Simulation summary

Crystal & Symmetry & System & Method & Remark & Formation energy per atom [eV per atom] & expt. \\
\hline
Sr$_{2}$UCu$_{2}$S$_{5}$ & C2/m, #12 & - & optPBE-vdW & doubtful: it includes the strain energy of another functional's geometry & -1.54 & - \\
HgZn$_{5}$Se$_{2}$Te$_{4}$ & P3, #143 & - & r2SCAN & - & -0.55 & - \\
Ir$_{2}$Al$_{8}$Ge & C2/m, #12 & - & mBEEF & doubtful: it includes the strain energy of another functional's geometry & -0.53 & - \\
Sc$_{4}$AgIn$_{2}$Ga & R-3m, #166 & - & r2SCAN & - & -0.50 & - \\
AgBr$_{3}$ & R-3m, #166 & - & SCAN & doubtful: it includes the strain energy of another functional's geometry & -0.35 & - \\
ordered Al$_{0.625}$Ga$_{0.375}$P$_{0.5}$As$_{0.5}$ & P1, #1 & - & PBEsol & - & -0.20 & - \\
LaY$_{2}$Li$_{2}$Ag & I4mm, #107 & - & PET-OMat-S (machine-learned potential) & - & -0.03 & - \\
ordered FeAsSb$_{0.75}$P$_{0.25}$ & Cm, #8 & - & MS0 & - & -0.17 & - \\
ordered Hf$_{0.5}$Ti$_{0.5}$NbCoSi$_{2}$ & Cm, #8 & - & PET-OMat-S (machine-learned potential) & - & -0.75 & - \\
BaCuSeF & P4/nmm, #129 & - & r2SCAN+SOC & doubtful: it includes the strain energy of another functional's geometry & -2.25 & - \\
NbSn$_{2}$PtTe$_{4}$Se$_{4}$ & P2/m, #10 & - & SCAN+rVV10 & - & -0.33 & - \\
ordered AgAlS$_{1.5}$Te$_{0.5}$ & C2, #5 & - & HSE06 & - & -0.77 & - \\
Ag$_{3}$Te$_{2}$ & P-42$_{1}$m, #113 & - & HSE06 & doubtful: it includes the strain energy of another functional's geometry & -0.08 & - \\
SrBi$_{2}$HfS$_{5}$O & P1, #1 & - & BEEF-vdW & doubtful: it includes the strain energy of another functional's geometry & -1.34 & - \\
γ-TaNO & - & - & WC & doubtful: it includes the strain energy of another functional's geometry & -1.95 & - \\
RhPtNi$_{2}$Ge$_{2}$ & P4mm, #99 & - & MACE-MPA-0 (machine-learned potential) & - & -0.40 & - \\
Ta$_{2}$NbVW$_{2}$Mo$_{2}$ & Cmcm, #63 & - & TM & doubtful: it includes the strain energy of another functional's geometry & -0.09 & - \\
ScTi$_{3}$Co$_{2}$Ni$_{6}$ & Cm, #8 & - & r2SCAN & doubtful: a missing or small moment may come from starting with too little spin, or none & -0.32 & - \\
BaCoGa$_{6}$ & P4/mmm, #123 & - & SOGGA & doubtful: it includes the strain energy of another functional's geometry & -0.35 & - \\
Na$_{2}$Li$_{2}$ZrS$_{4}$ & C2/m, #12 & - & AM05 & doubtful: it includes the strain energy of another functional's geometry & -1.38 & - \\
Ga$_{4}$B$_{2}$As$_{3}$Sb$_{3}$ & P3m1, #156 & - & HSE06 & doubtful: it includes the strain energy of another functional's geometry & 0.11 & - \\
Cu2Sb2Se5 & C2/m & sheet, 1 layer & LDA & doubtful: it includes the strain energy of another functional's geometry & 0.02 & - \\
NbCuAl & I4mm & - & r2SCAN+SOC & - & -0.26 & - \\
Ge2O3 & R-3 & sheet, 1 layer & rev-vdW-DF2 & - & -1.58 & - \\
AgBC4P2N2 & Cmm2 & - & PBEsol & - & 0.68 & - \\
Ti2Pt & I4/mmm & - & r2SCAN & - & -0.77 & - \\
Ca4Pt2Pd & R-3m & - & SOGGA11 & - & -0.63 & - \\
Zr2VMo2Ir & Cmcm & - & vdW-DF-C09 & doubtful: it includes the strain energy of another functional's geometry & -0.39 & - \\
stishovite (SiO$_{2}$) & P4$_{2}$/mnm, #136 & - & LDA & - & -3.12 & formation enthalpy = -874.4 kJ/mol (stishovite, 298 K) \\
MoRuGe$_{4}$ & P2$_{1}$/m, #11 & - & LDA & doubtful: it includes the strain energy of another functional's geometry & -0.16 & - \\
MgZr$_{2}$Au$_{3}$ & P4/mmm, #123 & - & HSE06 & doubtful: it includes the strain energy of another functional's geometry & -0.52 & - \\
Mg$_{2}$Mo$_{3}$O$_{8}$ & P6$_{3}$mc, #186 & - & LDA & doubtful: it includes the strain energy of another functional's geometry & -2.42 & - \\